{"formula": "Sc4CBiPb", "sg": "Cmcm", "xc": "HISS+SOC", "remark": "doubtful: it includes the strain energy of another functional's geometry", "energy of mixing from Sc4CPb2 and Sc4CBi2 in the I4/mmm structure [meV/atom]": -3.989}